{"compound": "orthorhombic LaCrC2", "space_group": "Amm2", "system": "at a pressure of 8 GPa", "method": "PBEsol", "mean magnitude of the group velocity on the Fermi surface [10⁵ m/s]": 2.017, "spin polarisation near the Fermi level [%]": -4.06, "highest spin moment of any atom [Bohr magnetons]": 1.291, "spin-orbit-induced magnetic anisotropy energy (positive for an easy axis) [meV atom⁻¹]": -0.026, "MAE per unit volume (positive for easy-axis anisotropy) [MJ/m³]": -0.305, "μ_orb of the most magnetic element [Bohr magnetons]": -0.008}
{"compound": "monoclinic Si2BGe", "space_group": "C2/m", "method": "LAK", "mean magnitude of the group velocity on the Fermi surface [10⁵ m/s]": 8.932}
{"compound": "hexagonal close-packed Rh", "method": "PBEsol", "remark": "doubtful", "mean magnitude of the group velocity on the Fermi surface [10⁵ m/s]": 3.834}
{"compound": "NbRu", "space_group": "P4/nmm", "method": "r2SCAN", "remark": "doubtful", "mean magnitude of the group velocity on the Fermi surface [10⁵ m/s]": 2.986}
{"compound": "rhombohedral BaSrIrMg", "space_group": "R3m", "system": "-1.2% isotropic strain within the (0001) plane", "method": "r2SCAN", "remark": "doubtful", "mean magnitude of the group velocity on the Fermi surface [10⁵ m/s]": 3.352}
{"compound": "cubic VRh3", "space_group": "Pm-3m", "system": "-0.8% isotropic strain within the (001) plane", "method": "HSE06", "mean magnitude of the group velocity on the Fermi surface [10⁵ m/s]": 7.396}
{"compound": "tetragonal CuBiSb", "space_group": "I4mm", "system": "at the lattice parameters of CuInSb", "method": "r2SCAN+SOC", "remark": "doubtful", "mean magnitude of the group velocity on the Fermi surface [10⁵ m/s]": 8.523}
{"compound": "cubic PuRh3", "space_group": "Pm-3m", "system": "+3.6% isotropic strain within the (111) plane", "method": "r2SCAN", "mean magnitude of the group velocity on the Fermi surface [10⁵ m/s]": 1.496, "average in-plane normal stress (+ tensile, − compressive) [GPa]": 8.835}
{"compound": "WMo", "space_group": "Fd-3m", "method": "LDA", "remark": "doubtful", "mean magnitude of the group velocity on the Fermi surface [10⁵ m/s]": 4.883}
{"compound": "rhombohedral Hf2InN", "space_group": "R-3m", "system": "uniaxial [11-20] strain of +2%, laterally clamped", "method": "WC", "remark": "doubtful", "mean magnitude of the group velocity on the Fermi surface [10⁵ m/s]": 4.333}
{"compound": "Ag2CuIn", "space_group": "P3m1", "system": "at 4 GPa", "method": "r2SCAN", "mean magnitude of the group velocity on the Fermi surface [10⁵ m/s]": 11.27}
{"compound": "Ti3Sn", "space_group": "Pm-3m", "system": "-1.2% biaxial strain in the (110) plane", "method": "MS-B86bl", "remark": "doubtful", "mean magnitude of the group velocity on the Fermi surface [10⁵ m/s]": 1.875}
{"compound": "cubic RuPd3", "space_group": "Pm-3m", "method": "LAK", "remark": "doubtful", "mean magnitude of the group velocity on the Fermi surface [10⁵ m/s]": 3.314}
{"compound": "L10 AuCu", "space_group": "P4/mmm", "system": "-0.8% uniaxial strain along [110]", "method": "HSE06", "remark": "doubtful", "mean magnitude of the group velocity on the Fermi surface [10⁵ m/s]": 11.18}
{"compound": "tetragonal CsO2", "space_group": "I4/mmm", "system": "-1.2% biaxial strain in the (001) plane", "method": "optB88-vdW", "mean magnitude of the group velocity on the Fermi surface [10⁵ m/s]": 0.975, "ΔE vs. the undeformed cell [meV atom⁻¹]": 1.577, "average in-plane normal stress (+ tensile, − compressive) [GPa]": -0.944}
{"compound": "cubic YSb", "space_group": "Pm-3m", "system": "at the lattice parameters of LaSb", "method": "HSEsol", "remark": "doubtful", "mean magnitude of the group velocity on the Fermi surface [10⁵ m/s]": 4.404}